Simulation summary

When Ti4GeN3 in P63/mmc, no. 194 is calculated with r2SCAN, the N_3d(EF) of Ti in states/(eV·Ti atom) is 0.73, the N_4s(EF) of Ge in states/(eV·Ge atom) is 0.049, the N_4p(EF) of Ge in states/(eV·Ge atom) is 0.26 and the N_2p(EF) of N in states/(eV·N atom) is 0.095.
We ran HSE06 on C4H9NO4S in Pc and found that its calculated minimum direct band gap is 5.65 eV and its calculated Eg^SOC is 5.45 eV.
When ScGaO3 in Pnma, no. 62 is calculated with r2SCAN, the minimum Ga–O interatomic distance is 1.94 Å and the minimum Sc–O interatomic distance is 2.06 Å.
We ran r2SCAN on AcPdPt2Ga2 in P-3m1 and found that its 5d orbital population per Pt atom (occupied states) is 8.9, its occupied Pt 5d band centre relative to EF is -3.65 eV, its 4s orbital population per Ga atom (occupied states) is 1.2, its occupied Ga 4s band centre relative to EF is -7.10 eV, its 4p orbital population per Ga atom (occupied states) is 2.1 and its occupied Ga 4p band centre relative to EF is -3.81 eV.
We ran r2SCAN on Ba2Au4GeSi3 in P-4m2, no. 115 and found that its ΔEf is -0.48 eV atom⁻¹.
When V3Fe5 in Cmmm, no. 65 is calculated with r2SCAN, the λ at the reflectance dip is 630 nm and the minimum reflectance of the dip is 51 %.
We ran r2SCAN on Y3Pt4Zn4 in Immm, no. 71 and found that its elastic tensor component C11 is 158 GPa, its elastic tensor component C12 is 117 GPa, its elastic tensor component C13 is 94.8 GPa, its elastic tensor component C22 is 144 GPa, its elastic tensor component C23 is 87.0 GPa and its elastic tensor component C33 is 176 GPa.
When SrMg2Ag4Zn in R-3m, no. 166 is calculated with r2SCAN, the minimum Ag–Zn interatomic distance is 2.58 Å, the minimum Mg–Ag interatomic distance is 2.76 Å and the minimum Sr–Ag interatomic distance is 3.36 Å.
We ran r2SCAN on YPdAl11 in C2/m, no. 12 and found that its absorption cross section per unit volume of a small sphere in water from 400 to 700 nm is 7.4 μm²/μm³ and its absorption cross section per unit volume of a small sphere in water from 700 to 1350 nm is 1.8 μm²/μm³.
When Li2VWO6 in P1, no. 1 is calculated with r²SCAN+U shifted to the HSE06 gap, the principal refractive index at 589 nm (axis inclined 57° to c) is 2.24, the refractive index at 589 nm for light polarized at 31° to a is 2.36 and the refractive index at 589 nm in a direction 38° from the b axis is 2.36.
We ran r2SCAN on YAlS3 in R-3, no. 148 and found that its electron effective mass m* is 0.94 m₀.
When C14H19N7 in P-1, no. 2 is calculated with r2SCAN, the Eg (r2SCAN, no SOC) is 4.47 eV.
When TaGe2 in I4/mmm, no. 139 is calculated with r2SCAN, the zz component of the Ta electric-field-gradient tensor in its principal axis system is 3.94 ×10²¹ V/m², the asymmetry parameter of the electric field gradient at Ta is 0.00, the magnitude of the Ta quadrupole coupling constant is 302 MHz, the frequency of the uppermost Ta NQR line is 64.7 MHz, the zz component of the Ge electric-field-gradient tensor in its principal axis system is 0.73 ×10²¹ V/m² and the asymmetry parameter of the electric field gradient at Ge is 0.00.
We ran r2SCAN on Cs3NbF6 in P-1, no. 2 and found that its minimum Nb–F interatomic distance is 2.07 Å and its minimum Cs–F interatomic distance is 2.87 Å.
When HfZnGa2 in P4/mmm, no. 123 is calculated with r2SCAN, the cell volume per atom is 16.2 Å^3/atom.
We ran r2SCAN on Ba2YRuO6 in Fm-3m and found that its mean Bader basin volume V_Bader of Ba is 22.5 Å3, its mean Bader basin volume V_Bader of Y is 11.7 Å3, its mean Bader basin volume V_Bader of Ru is 9.6 Å3 and its mean Bader basin volume V_Bader of O is 13.2 Å3.
When Hg3BeS4 in I-42m, no. 121 is calculated with GW (G0W0 from r²SCAN), the calculated bandgap is 1.46 eV.
We ran r2SCAN on SrPt2As2 in P21/c and found that its modulus of rigidity is 32.1 GPa, its elastic modulus is 87.4 GPa, its Poisson ratio (ν) is 0.36, its density is 10.4 g/cm3, its bulk modulus is 104 GPa and its universal elastic anisotropy (AU) is 0.24.
We ran r2SCAN on GdLuCu2Ge2 in P3m1, no. 156 and found that its N_4p(EF) of Ge in states/(eV·Ge atom) is 0.091.
When Ni2CoSe6 in C2/m is calculated with r²SCAN+rVV10, the mean interband ε″ (800–2500 nm) is 25.
We ran r2SCAN on Sc4PtAu3 in Pmm2 and found that its (ρλ)_max (worst transport axis) is 18.1 ×10⁻¹⁶ Ω m².
When ZrPdCuZn in F-43m, no. 216 is calculated with r2SCAN, the average Zr Bader charge is 1.65 e, the average Pd Bader charge is -1.15 e, the average Cu Bader charge is -0.55 e and the average Zn Bader charge is 0.05 e.
When AlCrO2Cl2 in Pmm2 is calculated with r²SCAN+U+rVV10, the electron effective mass m* is 3.40 m₀.
We ran r²SCAN+U on VW4O12 in Fmmm, no. 69 (remark: metallic, and in good metals electrons carry most of the heat) and found that its bulk/shear modulus ratio is 1.43, its longitudinal elastic wave velocity (vl) is 6.48 km/s, its vt is 3.90 km/s, its Debye-averaged speed of sound is 4.31 km/s, its Debye temperature θD is 557 K and its κL,min is 1.5 W/m·K.